Computed values

Q: What does r2SCAN give for Al1 N6 Ta3 (#63)?
A: The mass per unit volume is 8.95 g/cc, the energy above the convex hull of competing phases is 116 meV atom⁻¹ and the atomisation energy per atom is 6.85 eV per atom.

Q: What does r2SCAN give for Sr5As2S2 (Pnma)?
A: The volume per atom is 30.7 Å3/atom.

Task: estimate the r2SCAN result for Bi2 F10 K2 Tl1 (#47).
Answer: total magnetic moment per atom 0.00 μB/atom

Task: estimate the r2SCAN+U result for Ni2CoMoO6 (Pna21).
Answer: formation energy -1.47 eV per atom

Q: What does r2SCAN give for Ag1 Ga1 O5 Si1 (#15)?
A: The total magnetic moment per atom is 0.00 μB/atom.

Q: What does r2SCAN give for N5 W1 Y3 (#166)?
A: The volume per atom is 14.4 Å3/atom.

Task: estimate the HSE06 result for Na1 O3 Ru1 (#74).
Answer: theoretical minimum direct band gap 1.28 eV

Q: What does r2SCAN give for Au1 F6 Y1 (#33)?
A: The mass per unit volume is 5.41 g/cc, the energy above the convex hull of competing phases is 4 meV atom⁻¹ and the atomisation energy per atom is 4.43 eV per atom.

Task: estimate the HSE06 result for Ge1 O12 Pr2 Pt1 Ru2 (#149) (remark: 4f levels left out).
Answer: theoretical band-gap energy 2.00 eV

Task: estimate the r2SCAN result for Au2TiSi (I4/mmm).
Answer: formation energy -0.30 eV per atom

Q: What does r2SCAN+U give for B4 Mo3 O12 Y1 (#155)?
A: The mass per unit volume is 4.62 g/cc and the energy above the convex hull of competing phases is 51 meV atom⁻¹.

Task: estimate the r2SCAN result for Co1 Mo2 Ni1 Pt3 (#12).
Answer: mass per unit volume 15.20 g/cc, energy above the convex hull of competing phases 16 meV atom⁻¹, atomisation energy per atom 5.64 eV per atom and DOS(E<sub>F</sub>) 0.68 per eV per atom

Task: estimate the r2SCAN result for Mn1 Sb1 Zr1 (#216).
Answer: volume per atom 21.1 Å3/atom

Q: What does r2SCAN+rVV10 give for Ge1 Na1 S4 Sc1 (#62) (anion: S)?
A: The ΔE<sub>rxn</sub> for hydrolytic decomposition yielding H<sub>2</sub>S is -0.57 eV per H₂O.

Task: estimate the a fit to the RPA's screening (on r2SCAN's bands) result for half-Heusler LiCdP (#216).
Answer: range-separation parameter μ 1.21 Å⁻¹

Q: What does r2SCAN+rVV10 give for Cu5 Sb3 Th1 (#6)?
A: The formation energy is -0.28 eV per atom.

Q: What does r2SCAN give for Tl2SrAs2O7 (C2)?
A: The total magnetic moment per atom is 0.00 μB/atom.

Q: What does r2SCAN give for AgPdNbO4 (Pca21)?
A: The formation energy is -1.62 eV per atom.

Task: estimate the r2SCAN result for a (102) slab of Al1 Fe2 Ir4 Mg1 (#141).
Answer: WF 4.81 eV

Task: estimate the r2SCAN result for Ga9 Mg17 Ni8 O17 (#123).
Answer: total magnetic moment per atom 0.00 μB/atom

Q: What does r2SCAN+U give for HfMoO4 (P-4m2)?
A: The formation energy is -2.95 eV per atom.

Q: What does r2SCAN give for Ge1 O5 Ru2 (#141)?
A: The volume per atom is 12.2 Å3/atom.

Task: estimate the r2SCAN result for Cr3 Si5 Zr2 (#1).
Answer: mass per unit volume 5.33 g/cc, energy above the convex hull of competing phases 123 meV atom⁻¹, atomisation energy per atom 4.93 eV per atom and DOS(E<sub>F</sub>) 0.45 per eV per atom

Task: estimate the r2SCAN result for a (102) slab of Fe1 Mn1 Mo1 (#91).
Answer: surface energy 2.51 J/m²

Q: What does r2SCAN give for H6 Sr1 Ti2 (#166)?
A: The volume per atom is 9.5 Å3/atom.

Task: estimate the PBEsol result for Ba1 Na1 O6 Re1 Ta1 (#216).
Answer: largest local moment 0.75 μB, saturation magnetisation μ_0M_s 0.00 T, magnitude of the spin polarization at the Fermi level 0.00 % and energy by which FM order is favored over the best competing order -74 meV per magnetic atom

Task: estimate the HSE06 result for Ca2 Pb1 Te3 (#139).
Answer: theoretical band-gap energy 1.70 eV

Q: What does r2SCAN give for the (010) surface of Ag5(BF4)2F4 (P-1)?
A: The surface energy is 0.23 J/m².

Q: What does r2SCAN give for N5 Nb2 Sc1 Zn1 (#8)?
A: The mass per unit volume is 5.59 g/cc, the energy above the convex hull of competing phases is 106 meV atom⁻¹ and the atomisation energy per atom is 5.80 eV per atom.

Q: What does r2SCAN give for Fe5 Pd1 (#123)?
A: The formation energy is -0.04 eV per atom.

Task: estimate the r2SCAN result for N1 Rb1 (#141).
Answer: volume per atom 35.6 Å3/atom

Task: estimate the r2SCAN result for NiAs-type MgS (P63/mmc).
Answer: bulk modulus K 79 GPa
In the lab, MgS (Fm-3m) shows a bulk modulus of 78.9 GPa.